compound	symmetry	system	functional	surface energy per unit area [J/m²]
GaScO3(100) surface	C2/m, no. 12	6.3 Å thick film	GGA-PBE	0.5